DFT results

r²SCAN predicts that Fe2PdAl3 (space group Pmmm, No. 47) has a net magnetic moment μ of 0.0 μ_B/atom.

r²SCAN gives LaAl2 (space group Imma, No. 74) a net magnetic moment μ of 0.0 μ_B/atom.

r²SCAN predicts that PaOs (space group Pm-3m, No. 221) has a net magnetic moment μ of 0.0 μ_B/atom.

r2SCAN+rVV10 gives Al6O8(O2) (space group C2/m, No. 12) a net magnetic moment μ of 0.0 μ_B/atom.

r²SCAN predicts that BaLaNbO5 (space group P212121, No. 19) has a net magnetic moment μ of 0.0 μ_B/atom.

GGA-PBEsol predicts that YFe (space group Pnma, No. 62) has a net magnetic moment μ of 0.0 μ_B/atom.

r²SCAN gives Sc5Ir2Bi (space group I4/mcm, No. 140) a net magnetic moment μ of 0.0 μ_B/atom.

r²SCAN gives Co4ZnAl3 (space group Im-3m, No. 229) a net magnetic moment μ of 0.0 μ_B/atom.

r2SCAN+rVV10 gives FeInIrS5 (space group P-1, No. 2) a net magnetic moment μ of 0.0 μ_B/atom.

r²SCAN gives Co2NiB2 (space group Cmmm, No. 65) a net magnetic moment μ of 0.4 μ_B/atom.

r2SCAN+U gives MnVF7 (space group C2/m, No. 12) (remark: the magnetic order is undecided) a net magnetic moment μ of 0.3 μ_B/atom.

r²SCAN predicts that Sc2Ag3Ge3 (space group P4/mmm, No. 123) has a net magnetic moment μ of 0.0 μ_B/atom.